[HSE06 + SOC] Al2SiTe (space group I-42d), holes: Seebeck coefficient (1e+18 cm⁻³ doping, 900 K) = 668 μV/K, Seebeck coefficient (1e+19 cm⁻³ doping, 900 K) = 471 μV/K, Seebeck coefficient (1e+20 cm⁻³ doping, 900 K) = 282 μV/K, Seebeck coefficient (1e+21 cm⁻³ doping, 900 K) = 125 μV/K